DFT results

Pb2AlNbO6 (space group Fm-3m), +2.4% uniaxial strain along [110], other dimensions held
functional: GGA-PBEsol
calculated minimum direct energy gap: 2.423 eV

C₁₂H₁₂N₂S₂ (space group P-1), at 3 GPa
functional: r2SCAN+rVV10
calculated minimum direct energy gap: 2.523 eV

C₂₈H₁₄Cl₂N₄ (space group P-1), (001)-plane biaxial strain: +2.25%
functional: r2SCAN+D3(BJ)
remark: doubtful: the gap is so narrow that the bands may be crossed or inverted
calculated minimum direct energy gap: 0.146 eV

Li₂MgBr₄ (space group Cmmm), [010] axis strained uniaxially by -0.8%
functional: HSE
calculated minimum direct energy gap: 5.838 eV
E(ε) − E(0): 0.131 meV atom⁻¹
axial stress under uniaxial loading (tensile positive): -0.214 GPa

carbon diselenide (space group P4₂/mnm), at 2 GPa
functional: HSE
calculated minimum direct energy gap: 2.400 eV

Sr₂Ca₂MgCdP₄ (space group Cm)
functional: HSE
calculated minimum direct energy gap: 2.099 eV

LaSc3As4Se4 (space group Pm), +0.75% biaxial strain in the (010) plane
functional: evGW0@r2SCAN
calculated minimum direct energy gap: 0.952 eV

Al₃In₂As₂Sb₃ (space group Cm)
functional: HSE
calculated minimum direct energy gap: 1.278 eV

KAgHgS2 (space group C2/m), -3% biaxial strain in the (010) plane
functional: GW (G0W0@HSE06)
calculated minimum direct energy gap: 1.524 eV

Sr₃Pb₅O₈ (space group Cm)
functional: mBEEF
calculated minimum direct energy gap: 2.153 eV

LiZnCdGaSe4 (space group I-4)
functional: GGA-PBEsol
calculated minimum direct energy gap: 1.482 eV

CaK₂Se₂ (space group P-3m1), (10-10)-plane biaxial strain: +1.6%, cell clamped out of plane
functional: RS-DDH
calculated minimum direct energy gap: 3.440 eV

Ba₂Al₂O₅ (space group P4/mmm), in the Ba₂Sc₂O₅ lattice
functional: LDA
calculated minimum direct energy gap: 1.453 eV

Ba3SrNi4O8 (space group Imm2), +1% uniaxial strain along [001], other dimensions held
functional: HSE
calculated minimum direct energy gap: 2.912 eV

NaTiSe₄ (space group P2₁/c), (010)-plane biaxial strain: +1%
functional: GGA-PBEsol
calculated minimum direct energy gap: 0.905 eV

Ga₃Al₅N₇P (space group P3m1)
functional: revPBE0
remark: doubtful: the run may have ended in a false, metastable or unconverged electronic or spin state
calculated minimum direct energy gap: 0.737 eV

Ca₄H₆BrCl (space group C2/m), [010] axis strained uniaxially by -3%
functional: AM05
calculated minimum direct energy gap: 1.701 eV

Ag₂UF₈ (space group I4/mmm)
functional: HSEsol
calculated minimum direct energy gap: 2.871 eV

HP1-silicon disulfide (space group P2₁/c), [001] axis strained uniaxially by -1.2%
functional: PBEsol0
calculated minimum direct energy gap: 5.148 eV

Bi₂TeO₆ (space group Cmce), [010] axis strained uniaxially by +2%
functional: r²SCAN
calculated minimum direct energy gap: 2.066 eV

ZrSiC₂ (space group P3m1)
functional: HSE06@PBE
calculated minimum direct energy gap: 1.052 eV

CH₂ClI (space group Pna2₁), (001)-plane biaxial strain: +1%
functional: PBE0
calculated minimum direct energy gap: 5.421 eV

Cd2Hg2STe3 (space group P3m1), -0.5% biaxial strain in the (0001) plane
functional: PBE0-1/3+SOC
calculated minimum direct energy gap: 1.034 eV
E(ε) − E(0): 0.400 meV atom⁻¹
average in-plane normal stress (+ tensile, − compressive): -0.399 GPa

Ga₇AsSb₆ (space group I-4m2)
functional: HISS+SOC
calculated minimum direct energy gap: 0.779 eV